Calculated properties

1. Ba2Mg3Ga (R-3m): PBEsol formation energy from the elements -0.2 eV per atom
2. CsHgInCl6 (P312): LDA (remark: doubtful: it includes the strain energy of another functional's geometry) formation energy from the elements -1.3 eV per atom
3. rhombohedral NaInSeTe (R3m, #160): PET-OMat-S (machine-learned potential) formation energy from the elements -0.7 eV per atom
4. rhombohedral ordered ZnS0.75Te0.25 (R3m, #160): HSE06 formation energy from the elements -0.8 eV per atom
5. orthorhombic Mg2ZnS2Te (Cmc21, #36): PET-OMAD-S+D3(BJ) (machine-learned potential) formation energy from the elements -1.1 eV per atom
6. trigonal ordered Cd0.375Mg0.625S0.75Se0.25 (P3m1, #156): r2SCAN formation energy from the elements -1.3 eV per atom
7. Ga5AlSb6 (R3): PBEsol formation energy from the elements -0.1 eV per atom
8. cubic BaSrZnAg (F-43m, #216): HSE06 formation energy from the elements -0.2 eV per atom
9. trigonal CaInVF6 (P312, #149): WC (remark: doubtful: it includes the strain energy of another functional's geometry) formation energy from the elements -2.8 eV per atom
10. monoclinic Pb2Sn2HgTe5 (Cm, #8): LDA (remark: doubtful: it includes the strain energy of another functional's geometry) formation energy from the elements -0.2 eV per atom
11. monoclinic Cu2SiSTeSe (P21, #4): r2SCAN formation energy from the elements -0.3 eV per atom
12. TiCoNiAl (Pmmm): PBEsol formation energy from the elements -0.5 eV per atom
13. orthorhombic Hf2SnNbO8 (Cmm2, #35): LAK (remark: doubtful: it includes the strain energy of another functional's geometry) formation energy from the elements -3.1 eV per atom
14. rhombohedral Y3Se2SF3 (R32, #155): HSE06 formation energy from the elements -3.1 eV per atom
15. trigonal In2Te (P-3m1, #164): RPA@r2SCAN formation energy from the elements -0.2 eV per atom [experiment: In2Te (orthorhombic, Pnnm): formation enthalpy -79.9 kJ/mol (298 K)]
16. hexagonal LuCuGa (P63/mmc, #194): HSE06 formation energy from the elements -0.5 eV per atom
17. Ba2MgAl2O6 (R-3m): PBEsol formation energy from the elements -2.7 eV per atom
18. trigonal Sn3S5Te (P3m1, #156): revTPSS (remark: doubtful: it includes the strain energy of another functional's geometry) formation energy from the elements -0.4 eV per atom
19. orthorhombic Ni5AuSn2 (Amm2, #38): PBEsol formation energy from the elements -0.1 eV per atom
20. CdInAsS (R3m): HSE06 formation energy from the elements -0.5 eV per atom
21. ScCu2In3 (P6/mmm): r2SCAN formation energy from the elements 0.0 eV per atom
22. InGaSSe2 (Cc): r2SCAN formation energy from the elements -0.7 eV per atom
23. tetragonal Co5Ni (P4/mmm, #123): SevenNet-0 (machine-learned potential) formation energy from the elements 0.0 eV per atom
24. tetragonal RbCsMgCl4 (I4mm, #107): vdW-DF2 formation energy from the elements -2.4 eV per atom